When the (11-20) MoNiCu surface [P-6m2] (10.2 Å thick) is calculated with r²SCAN, the work function is 4.93 eV.
We ran r²SCAN on the (11-20) KIrS2 surface [P-3m1] (14.7 Å thick) and found that its electron affinity is 2.74 eV.
We ran PET-MAD-S 1.6 (machine-learned potential) on Ti2Ir2SiGe [P-6m2] and found that its elastic constant C44 is 51.68 GPa, its highest zone-centre vibration of the computed cell is 332.9 cm⁻¹, its Poisson's ratio (Hill average) is 0.331, its longitudinal speed of sound in a polycrystal is 4.841 km/s, its transverse speed of sound in a polycrystal is 2.432 km/s and its elastic Debye temperature is 330.8 K.
We ran r2SCAN+D3(BJ)-ATM on a neutral Zr-on-Ti antisite in ordered Zr0.6Ti0.4N [I4/mmm] (50 atoms per supercell) and found that its density of states within about 0.4 eV of the Fermi level is 0.390 states/eV per atom.
When Ca2CrSbO6 [P21/c] is calculated with WC (remark: doubtful), the mean electron effective mass is 1.98 m_e.
When the (11-20) InAu2SbBi2 surface [R3m] (4.7 Å thick) is calculated with GGA-PBEsol, the surface energy is 0.47 J/m2.
When Cu3AgZn2Zr2Se8 [C2] is calculated with PET-OMat-S (machine-learned potential), the volume is 24.4 Å³/atom.
We ran PET-OMat-S+D3(BJ) (machine-learned potential) on In4Ga3As4Sb3 [R3m] and found that its bulk modulus is 50 GPa.
We ran LDA on the (110) ZrAgAl surface [Cmcm] (9.1 Å thick) and found that its density of states within about 0.2 eV of the Fermi level is 0.803 states/eV per atom.
We ran BEEF-vdW on In substituting for Ga in W2Rh9Ga [P4/mmm] (1 in 4) and found that its density of states within about 0.4 eV of the Fermi level is 0.717 states/eV per atom.
When Rb2PdH4 [I4/mmm] is calculated with r²SCAN (remark: doubtful), the hole mass (harmonic mean over directions) is 7.453 m_e.
When Hf2V3Rh [R-3m] is calculated with HSE, the density of states within about 0.4 eV of the Fermi level is 0.475 states/eV per atom.
When Ni5Ru3 [Amm2] is calculated with r2SCAN+rVV10, the density of states within about 0.4 eV of the Fermi level is 1.481 states/eV per atom.
We ran r²SCAN on the (010) RbHS surface [P21/m] (5.0 Å thick) and found that its electron affinity is 1.29 eV.
We ran GGA-PBEsol on a Pd-on-Si substitution (next to 4 Hf and 4 Si) in HfSi2 [C2/c] (1 in every 20 substituted) and found that its density of states within about 0.4 eV of the Fermi level is 0.252 states/eV per atom.
We ran HSE on Sc8As4S3 [C2/m] and found that its density of states within about 0.4 eV of the Fermi level is 0.335 states/eV per atom.
We ran HISS+SOC on LuBi3O6 [R-3] and found that its calculated widest gap near the Fermi level is 3.946 eV and its calculated gap between filled and empty levels is 3.946 eV.
When a Si-on-Al substitution in Y2InAlN4 [Pm] (1 in every 4 substituted) is calculated with MACE-MPA-0 (machine-learned potential), the substitution energy is 0.53 eV.
We ran GGA-PBEsol on the (010) ordered Ga0.5Al0.5N surface [Cm] (7.9 Å thick) and found that its surface energy is 2.15 J/m2.
When a neutral Al-site vacancy (site 1 of 2) in Ti2TaRu6Al3 [P-3m1] (36 atoms per supercell) is calculated with HSE, the density of states within about 0.4 eV of the Fermi level is 0.488 states/eV per atom.
We ran GGA-PBEsol on Ca3Ni4In4 [I-43m] and found that its lowest optical phonon at the zone centre (negative if imaginary) is 52.04 cm⁻¹.
When a neutral vanadium-on-Mn antisite (next to 6 Mn and 8 V) in TaV2Mn3 [P4/mmm] (24-atom simulation cell, with respect to the elemental phases) is calculated with GGA-PBEsol, the formation energy is 0.48 eV.
When a neutral Rh-site vacancy in Zr2RhPt3Si4 [P-4m2] (40-atom simulation cell, with respect to the elemental phases) is calculated with vdW-DF (remark: doubtful: it includes the strain energy of another functional's geometry), the formation energy is 1.49 eV.
When the (110) Ti3Fe4Ga surface [P4/mmm] (8.2 Å thick) is calculated with GGA-PBEsol, the mean distance to the nearest neighbour is 2.435 Å, the distance between the film's outermost nuclei is 6.840 Å and the shortest distance between two atoms is 2.402 Å.